| Compound | Symmetry | Functional | Energy of formation [eV/atom] |
|---|---|---|---|
| BaO9Si3Zr | No. 188 | r2SCAN | -3.29 |
| Pd3Tl2S2 | R-3m | r2SCAN+rVV10 | -0.42 |